{"formula": "BaCdCu", "sg": "P-6m2", "xc": "HSE06", "V/N [Å³/atom]": 31}